Simulation summary

LaPt [Fm-3m] by r2SCAN+rVV10 -> D_calc 10.43 g/cc, crystal binding energy relative to isolated atoms 6.36 eV/atom, electronic density of states at the Fermi level N(E_F) 0.514 per eV per atom
ZrNb6Zn [Pmmm] by r2SCAN -> D_calc 8.17 g/cc, electronic density of states at the Fermi level N(E_F) 1.088 per eV per atom
ScF3 [P4/mbm] by r2SCAN -> D_calc 2.61 g/cc, crystal binding energy relative to isolated atoms 5.92 eV/atom; vs experiment: ScF3 (Pm-3m): density 2.5 g/cm³, cohesive energy 5.86 eV per atom (heats of formation)
YAc3Sb2 [P-4m2] by PBEsol -> D_calc 8.17 g/cc, electronic density of states at the Fermi level N(E_F) 0.95 per eV per atom
cubic V3Si by r2SCAN -> D_calc 5.87 g/cc, crystal binding energy relative to isolated atoms 5.18 eV/atom, electronic density of states at the Fermi level N(E_F) 1.21 per eV per atom; vs experiment: density 5.7 g/cm³ (A15)
NaCu3TiSe4 [P-43m] by r2SCAN+rVV10 -> D_calc 4.85 g/cc, decomposition energy (negative if stable) 9 meV/atom, crystal binding energy relative to isolated atoms 4.02 eV/atom
Rb2LiCl3 [P4/nmm] by r2SCAN+rVV10 -> D_calc 2.87 g/cc, decomposition energy (negative if stable) 77 meV/atom, crystal binding energy relative to isolated atoms 3.36 eV/atom
LaRe2Si2 [Imma] by r2SCAN -> D_calc 10.17 g/cc, decomposition energy (negative if stable) -34 meV/atom, crystal binding energy relative to isolated atoms 6.26 eV/atom, electronic density of states at the Fermi level N(E_F) 0.31 per eV per atom; vs experiment: density 10.42 g/cm³ (single crystal, X-ray density, X-ray diffraction)
BaCdOS [Pnma] by r2SCAN -> D_calc 5.06 g/cc, crystal binding energy relative to isolated atoms 4.09 eV/atom
rock-salt SrO [Fm-3m] by r2SCAN -> D_calc 5.01 g/cc, decomposition energy (negative if stable) -830 meV/atom, crystal binding energy relative to isolated atoms 5.29 eV/atom; vs experiment: density 5.1 g/cm³ (cubic, 298 K), cohesive energy 5.19 eV per atom
YbSnGe [Cmcm] by r2SCAN -> D_calc 8.42 g/cc, decomposition energy (negative if stable) 64 meV/atom, crystal binding energy relative to isolated atoms 3.58 eV/atom, electronic density of states at the Fermi level N(E_F) 0.85 per eV per atom
Pd2AgH2 [P3m1] by r2SCAN -> D_calc 9.76 g/cc, decomposition energy (negative if stable) 12 meV/atom, crystal binding energy relative to isolated atoms 3.23 eV/atom, electronic density of states at the Fermi level N(E_F) 0.25 per eV per atom